Task: estimate the HSE06 result for an O vacancy with added N near the interface of amorphous HfO2 on amorphous In3GaZn2O8 (0.5 Å into the amorphous In3GaZn2O8 from interface 2) (remark: one site in one model; the glass itself may hold the carrier; the defect moves or rebonds away from this site; this method missed its lab check).
Answer: transition level above valence band of amorphous In3GaZn2O8 (+5/+1) 1.51 eV

Q: What does HISS give for O_i near the a-Al₂O₃/a-In₃GaZn₂O₈ interface (d = 6.2 Å from interface 2 (a-In₃GaZn₂O₈ side), In_1O_2 neighbour shell at q = +2, In_2Zn_1 at q = -2) (remark: one site in one model; the glass itself may hold the carrier; the defect moves or rebonds away from this site; not converged with the cell's size; its depth differs with its charge; the same calculation in HSE06 missed its lab check)?
A: The transition level above valence band of amorphous In3GaZn2O8 (0/-2) is 2.24 eV.